* orthorhombic Cu2GeSe3: DFT-r2SCAN sunlight absorbed by an opaque piece 68 %, daylight through a 10 nm film 54 %, width of hyperbolic range 0.00 eV, mean interband ε2 from 800 to 2500 nm 9.1
* Y3GaC in Imma: DFT-r2SCAN sunlight absorbed by an opaque piece 53 %, daylight through a 10 nm film 31 %, width of hyperbolic range 0.00 eV, mean interband ε2 from 800 to 2500 nm 18